Simulation summary

clean (111) surface of copper, C atom (bonded to 3 H and S; one of 2 alike) of intact adsorbed Me2S2, coverage 1.14 per nm²; r2SCAN ΔSCF on r2SCAN+rVV10 geometries (remark: its lab check passed, but had no case like this; at best metastable, as a reacted form is lower); C 1s core-level binding energy (CLBE, Fermi-level reference, aligned to one measured peak): 285.53 eV
bare, unpassivated (101) surface of the anatase polymorph of TiO$_{2}$, C atom (bonded to 3 H and C) of intact adsorbed acetic acid, coverage 0.86 per nm²; HSE06 ΔSCF on r2SCAN+rVV10 geometries; C 1s core-level binding energy (CLBE, from the surface's pre-adsorption vacuum level, aligned to one measured peak): 291.24 eV